Calculated properties

According to DFT-r2SCAN, Y2Pt4Zn3 (space group Cmce, No. 64) has a nearest-neighbour bond length d(Pt–Zn) of 2.50 Å and a nearest-neighbour bond length d(Y–Pt) of 2.99 Å.